{"compound": "Y₃SbTe₂Cl₂", "space_group": "Cmmm, #65", "method": "r2SCAN meta-GGA", "calculated direct gap E_g^dir [eV]": 1.16}
{"compound": "α-Sr2VO4", "space_group": "I4/mmm", "method": "r²SCAN+U", "magnetization M [μB/atom]": 0.0}
{"compound": "NaLiS2O7", "space_group": "P1", "method": "G₀W₀@r²SCAN", "calculated minimum direct band gap (G0W0+SOC) [eV]": 9.66, "calculated minimum direct gap minus fundamental gap from G0W0 with spin-orbit coupling [eV]": 0.09}
{"compound": "Rb₂SnCl₆", "space_group": "Fm-3m, #225", "method": "r²SCAN+rVV10", "ρ [g/cc]": 3.32, "E_hull (compound itself excluded from the hull) [meV/atom]": -162, "atomisation energy per atom [eV per atom]": 3.28}
{"compound": "Fe₃Pt", "space_group": "P4/mbm, #127", "method": "r2SCAN meta-GGA", "ρ [g/cc]": 11.47, "E_hull (compound itself excluded from the hull) [meV/atom]": 39, "atomisation energy per atom [eV per atom]": 5.09, "density of states at the Fermi level [per eV per atom]": 0.57}
{"compound": "NaCa₂Al₆", "space_group": "I4₁/amd, #141", "method": "r2SCAN meta-GGA", "average volume per atom [Å3/atom]": 21}
{"compound": "CuPdO₂", "space_group": "I4₁22, #98", "method": "r2SCAN meta-GGA", "degree of spin polarisation of a current flowing in the best direction [%]": 0.0, "largest altermagnetic splitting between spin-up and spin-down bands [eV]": 0.00, "average altermagnetic spin splitting [eV]": 0.000, "energy gain of the most stable altermagnetic configuration over the lowest non-altermagnetic one [meV per magnetic atom]": -3.7}
{"compound": "Mn₂SnO₆", "space_group": "P4₂/mnm, #136", "method": "r²SCAN+U", "ρ [g/cc]": 5.88}
{"compound": "Ba₂OTe", "space_group": "I4/mcm, #140", "method": "r²SCAN+rVV10", "ΔH_f [eV per atom]": -2.3}
{"compound": "La2Y4O9", "space_group": "C2/m", "method": "DFT (PBE)", "ρ [g/cc]": 5.71, "atomisation energy per atom [eV per atom]": 7.02}
{"compound": "Cs₃P₇", "space_group": "P4₁, #76", "method": "r²SCAN, Reuss's bound at 300 K", "r2SCAN Reuss-averaged bulk modulus at 300 K [GPa]": 10}
{"compound": "Ba₄CrF₁₀", "space_group": "I4, #79", "method": "r²SCAN+U", "calculated direct gap E_g^dir [eV]": 3.93}